First-principles data

Compound  Functional  Remark  log10 of the first-order rate coefficient at the high-pressure limit, in s⁻¹, at 200 °C  log10 of the first-order rate coefficient at the high-pressure limit, in s⁻¹, at 300 °C  log10 of the first-order rate coefficient at the high-pressure limit, in s⁻¹, at 400 °C
gas-phase reaction Ga(tBu)3 → GaH(tBu)2 + Me2C=CH2  transition-state theory on ωB97M(2)//PBE0-D3(BJ)  not checked against measurements  -3.0  -0.1  2.0
the gas-phase reaction W(NEt2)6 → W(NHEt)(NEt2)5 + C2H4  transition-state theory on ωB97M(2)//PBE0-D3(BJ)  not checked against measurements  -17.6  -12.1  -8.2
gas-phase reaction SnEt2 → SnHEt + C2H4  transition-state theory on ωB97M-V//PBE0-D3(BJ)  not checked against measurements; the saddle lies below the separated products  3.2  4.9  6.2
the gas-phase reaction ZnCl(O2CH) → ZnHCl + CO2  transition-state theory on ωB97M-V//PBE0-D3(BJ)  not checked against measurements  -3.3  -0.3  1.8